Calculated properties

| Compound | Space group | Theory | Result |
|---|---|---|---|
| RbKHfO4 | C2/c, No. 15 | DFT-r2SCAN | depth of the in-gap state of the self-trapped hole 2.56 eV; stabilisation energy of the self-trapped hole relative to the delocalised hole 1.15 eV; depth of the self-trapped hole level on O 2.56 eV |
| Ta2Cs4S11 | Pca2_1, No. 29 | r2SCAN+rVV10 | depth of the in-gap state of the self-trapped hole 0.66 eV; stabilisation energy of the self-trapped hole relative to the delocalised hole 0.28 eV |
| tristrontium aluminate | I4/mmm, No. 139 | DFT-r2SCAN | depth of the in-gap state of the self-trapped hole 0.96 eV; stabilisation energy of the self-trapped hole relative to the delocalised hole 0.26 eV |
| InSb3P6O24 | Pc, No. 7 | DFT-r2SCAN | depth of the in-gap state of the self-trapped hole 2.67 eV; stabilisation energy of the self-trapped hole relative to the delocalised hole 1.13 eV |
| CsGa4O4H3F8 | Pm, No. 6 | DFT-r2SCAN | depth of the in-gap state of the self-trapped hole 3.56 eV; stabilisation energy of the self-trapped hole relative to the delocalised hole 1.75 eV |
| trithiazyl trifluoride | R-3, No. 148 | r2SCAN+rVV10 | depth of the in-gap state of the self-trapped hole 1.30 eV; stabilisation energy of the self-trapped hole relative to the delocalised hole 0.44 eV |
| Bi4O5F2 | P2_1, No. 4 | DFT-r2SCAN | depth of the in-gap state of the self-trapped hole 1.55 eV; stabilisation energy of the self-trapped hole relative to the delocalised hole 0.63 eV |
| Sr2Si3O8 | P2_1/c, No. 14 | DFT-r2SCAN | depth of the in-gap state of the self-trapped hole 2.85 eV; stabilisation energy of the self-trapped hole relative to the delocalised hole 1.28 eV; depth of the self-trapped hole level on O 2.85 eV |
| Al3F11 | C2/c, No. 15 | DFT-r2SCAN | depth of the in-gap state of the self-trapped hole 1.89 eV; stabilisation energy of the self-trapped hole relative to the delocalised hole 0.87 eV |
| Mg2SiO4 | Cmc21 | DFT-r2SCAN | depth of the in-gap state of the self-trapped hole 2.49 eV; stabilisation energy of the self-trapped hole relative to the delocalised hole 0.96 eV |
| Ge3Te2O12 | P-6, No. 174 | DFT-r2SCAN | depth of the in-gap state of the self-trapped hole 2.64 eV; stabilisation energy of the self-trapped hole relative to the delocalised hole 1.13 eV; depth of the self-trapped hole level on O 2.64 eV |
| Bi3VO7 | P-1 | DFT-r2SCAN | depth of the in-gap state of the self-trapped hole 1.20 eV; stabilisation energy of the self-trapped hole relative to the delocalised hole 0.53 eV |